DFT results

compound & space group & case & method & remark & result & experiment \\
\hline
TiAl₃ (titanium trialuminide) & I4/mmm & Br bound to the Al vacancy, lowest-energy Al site, Br coordinated by 4 Ti and 8 Al & RPBE on rescaled r2SCAN geometries & not checked against measurements & vacancy trapping energy of interstitial bromine neglecting zero-point energy (positive when trapping is favorable) 4.81 eV; energy released when the vacancy captures an interstitial Br atom (positive if exothermic, with r²SCAN zero-point correction) 4.80 eV & - \\
initially bare Cu(111), then modified (added Cl: 6.1 per nm²) & - & recoil ejection of CuCl from the surface, kick along the outward normal to the group CuCl as a whole with ligands that it shared with its neighbours, which has 9 Cu-Cu and 2 Cl-Cu bonds to the surface and whose Cu lies 1.86 Å below the highest atom, 0.66 nm² cell at 0 K & r2SCAN molecular dynamics & not checked against measurements & estimated kinetic energy of outward center-of-mass motion of escaped CuCl for a recoil of 6.766 eV 0.38 eV; estimated kinetic energy of outward center-of-mass motion of escaped CuCl for a recoil of 6.933 eV 0.91 eV & - \\
Co (cobalt metal) & Fm3̄m & (132) surface plane, unreconstructed (111) vicinal & GGA-PBEsol & not checked against measurements & surface energy per unit area 2.95 J/m² & Co (Fm-3m): mean surface energy 2.282 J/m² (high temperature, near melting point) \\
the gas-phase protolysis GeH3OCH3 + CH3OH → GeH2(OCH3)2 + H2 & - & - & ωB97X-D3(BJ) & - & Δ_rS(298 K, 1 bar) -45.5 J/(mol K); vibrational zero-point term in Δ_rH -16.7 kJ mol⁻¹ & - \\
bare hexagonal La2O3(0001) & - & ordered monolayer of the phosphonic acid C18H39O3P (R-PO(OH)2 → RPO3H* + H*, R = octadecyl, H* on a surface anion), 3.74 molecules per nm², 2 per cell & r2SCAN+rVV10 on rev-vdW-DF2 geometries & this kind of calculation missed its lab check; such changes were mostly too negative; protons moved, so the layer isn't quite the equation's product; includes a rearrangement of the surface & coating-induced vacuum level shift without band bending 0.34 eV & - \\
hydroxylated MgO(111) carrying 13.1 bridging OH per square nanometre, with adsorbed MoO₂Cl₂ & - & molecular adsorbate, areal density 1.09 nm⁻² & RPBE-D3//r2SCAN+rVV10 & not checked against measurements; a bond of the surface opens & binding energy to the surface (negative if bound) -1.37 eV & - \\
In_1 on clean TaC(100) & - & - & r2SCAN+rVV10 & - & nearest C neighbor distance in the transition-state geometry of the most favorable hop 2.67 Å; height above the topmost atom of the clean surface at the saddle point of the lowest-barrier hop 2.29 Å; q_Bader at the saddle point of the easiest hop 0.17 e; absolute Hirshfeld spin moment of the adatom at the saddle point of the easiest hop 0.00 μ_B & - \\
a-In–Ga–Zn–O with cation ratio In:Ga:Zn = 1:3:6 & - & O atom (neighbours Ga at 1.80 Å (which has 4 O), Zn at 1.91 Å (4 O), Zn at 1.92 Å (5 O); 3.78 Å from the defect) at an O vacancy (charge 0; the missing O was bonded to 2 Ga and 1 Zn; nearest metals Ga at 1.0 Å, Ga at 2.0 Å, Zn at 2.4 Å, Zn at 3.1 Å and Zn at 3.6 Å), 1 eV smearing, energy calibration from the experimental ZnO peak position & r2SCAN with half a core hole & such values missed their lab check; a learned potential made the glass & O K-edge absorption onset at a cross section of 0.25 Mb 532.59 eV; centre of gravity of the oxygen K-edge X-ray absorption spectrum over 528–548 eV 538.84 eV; O K-edge XAS peak position (1st of 2 peaks) 536.8 eV; O K-edge NEXAFS peak energy (2nd peak out of 2) 545.6 eV & - \\
single Ni adatom on single-layer WS₂ with its in-plane lattice constant expanded by 1.5% in both directions & - & - & transition-state theory on rev-vdW-DF2 with r2SCAN+rVV10's prefactor & the same calculation in r2SCAN+rVV10 missed its lab check on barriers & adatom hop rate per path along the easy diffusion direction at 25 °C 0.026 s⁻¹; adatom hop rate per path along the easy diffusion direction at 100 °C 19 s⁻¹; adatom hop rate per path along the easy diffusion direction at 250 °C 37000 s⁻¹; adatom hop rate per path along the easy diffusion direction at 400 °C 2.4e+06 s⁻¹ & - \\
Al-Sc compound Al₂Sc & Fd3̄m & suspended (110)-oriented film, 1.16 nm in thickness,, 9-atomic-layer slab with two Al-terminated surfaces & r²SCAN & - & DOS at E_F 0.572 states/(eV atom) & - \\
amorphous In-Zn oxide (In:Zn = 2:1) & - & O atom (bonded to 2 In and 2 Zn at 1.99 to 2.17 Å), defect-free, quenched sample 6 & LAK on r2SCAN geometries & such values missed their lab check; a learned potential made the glass & ¹⁷O quadrupole coupling C_Q (eQV_zz/h) -2.08 MHz & - \\
amorphous In-Ga oxide (In:Ga = 1:2) & - & Ga atom (bonded to 4 O at 1.84 to 1.90 Å) (the lower in coupling of 2 such), defect-free, quenched sample 4 & LAK on r2SCAN geometries & such values missed their lab check; a learned potential made the glass & ⁷¹Ga NMR quadrupolar coupling parameter C_Q -20.0 MHz & - \\
α-quartz SiO2 & P3221 & P on Si's site next to interstitial O, net spin 1 μB at charge 0 and 0 μB at charge -1, in a metastable form at charge -1 & DD-r2SCAN & - & configuration coordinate displacement ΔQ for the 0/-1 transition 2.53 amu^½ Å; largest atom displacement on changing charge state, 0/-1 0.32 Å & - \\
CH₃NCH₂ adsorbate on Pt(111) & - & - & rev-vdW-DF2 & this method missed its lab check & ΔE_ads (negative for stable adsorption) -1.63 eV; formation energy w.r.t. CH₄(g) + NH₃(g) + H₂(g) 1.48 eV & - \\
ZnO (zinc monoxide) & - & pair made of a nitrogen atom occupying an oxygen lattice site and a sulfur atom occupying an oxygen lattice site, charge -1, C1 symmetry, local vibrational mode: the 4th highest of 4, mostly of atoms other than the defect's N, in a phonon gap & r²SCAN & - & kinetic energy fraction of the mode localized on the larger contributor of the 2 Zn neighbors at 1.91 Å from the defect N 0.20; fraction of the mode's kinetic energy on a Zn atom 1.91 Å from the defect's N atom (smaller fraction of 2 such atoms) 0.18; kinetic energy fraction of the mode localized on the larger contributor of the 2 Zn neighbors at 1.90 Å from the defect N 0.17; fraction of the mode's kinetic energy on a Zn atom 1.90 Å from the defect's N atom (smaller fraction of 2 such atoms) 0.14 & - \\
β-Si₃N₄(0001) with OH and NH coverages of 6.0 and 6.0 nm⁻² & - & one impact of a neutral 50 eV Ar atom, incident along the normal, on a line that passes 1.51 Å from H 1.1 Å above the top and 0.44 Å from H 0.5 Å above the top, slab at 0 K, at the moment of the greatest force on the projectile & PBEsol on r2SCAN geometries & not checked against measurements; one trajectory, not a mean & potential energy change ΔE_pot from the resting slab and far-off projectile 14.45 eV & - \\